First-principles data

trigonal ordered LaPtSb0.5P0.5 (space group P3m1, No. 156), (11-20) face, film thickness 8.8 Å
functional: r2SCAN meta-GGA
mean distance to the nearest neighbour: 2.675 Å
distance between the film's outermost nuclei: 7.780 Å
shortest distance between two atoms: 2.398 Å

tetragonal Au6Pd (space group P4/mmm, No. 123)
functional: HSE12s
density of states within about 0.4 eV of the Fermi level: 0.222 states/eV per atom

rhombohedral tantalum(IV) sulfide (TaS2) (space group R-3m, No. 166), point defect In_Ta, with 14.3% indium
functional: rVV10
remark: doubtful: the cells may differ in a second way, such as a distortion that only some of them made, so their differences needn't come from the stated change
density of states within about 0.4 eV of the Fermi level: 0.391 states/eV per atom

hexagonal ordered TiIrSi0.5Ge0.5 (space group P-6m2, No. 187)
functional: HSE06 hybrid DFT
volume: 14.5 Å³ per atom

tetragonal Mg2Ba3 (space group P4/mmm, No. 123)
functional: DFT-LDA
remark: doubtful: it includes the strain energy of another functional's geometry
formation energy: -0.02 eV per atom

rhombohedral Al3CuNb2 (space group R-3m, No. 166), point defect Pb_Al, substitution level 1/12
functional: PET-MAD-S 1.6 (machine-learned potential)
substitution energy: 2.78 eV

monoclinic ordered Hf0.5Ti0.5Se1.5Te0.5 (space group Pm, No. 6)
functional: DFT-LDA
density of states within about 0.2 eV of the Fermi level: 0.271 states/eV per atom

monoclinic MnV10 (space group C2/m, No. 12), (1 0 0) face, film thickness 20.6 Å
functional: r2SCAN+rVV10
density of states within about 0.2 eV of the Fermi level: 1.359 states/eV per atom

trigonal PtRbCsC2 (space group P3m1, No. 156)
functional: HSE12
calculated band gap: 2.18 eV

Sn5Ge9Si2 (space group Cm), neutral Sn vacancy (site 2 of 5), 48-atom cell
functional: r2SCAN meta-GGA
density of states within about 0.4 eV of the Fermi level: 0.154 states/eV per atom

rhombohedral AgK2Rb3Sb2 (space group R-3m, No. 166), (10-10) face, film thickness 8.7 Å
functional: r2SCAN meta-GGA
surface energy: 0.38 J/m²

In4SbSe3 (space group I4/mmm)
functional: PET-MAD-S 1.6 (machine-learned potential)
formation energy: -0.47 eV per atom

NbPt6Ni2, (100) film, about 11 Å thick (on the ordered crystal's own axes), with Pd for the outermost Pt
functional: HSE06 hybrid DFT
work function: 4.94 eV

rhombohedral MoTa2HfC3 (space group R3m, No. 160), point defect Pb_Ta (site 1 of 2), substitution level 1/8
functional: r2SCAN meta-GGA
substitution energy: 3.54 eV

tetragonal Ru9WTa2 (space group P4/mmm, No. 123), point defect V_Ta^{×}, 48 atoms per supercell
functional: v2-sregTM
density of states within about 0.4 eV of the Fermi level: 1.101 states/eV per atom

hexagonal BiSnAu2 (space group P-6m2, No. 187)
functional: DFT (PBEsol)
density of states within about 0.2 eV of the Fermi level: 0.452 states/eV per atom
shear modulus (Hill average): 21.17 GPa
Young's modulus (Hill average): 58.87 GPa
elastic constant C11: 108.6 GPa
elastic constant C12: 82.14 GPa
elastic constant C13: 68.26 GPa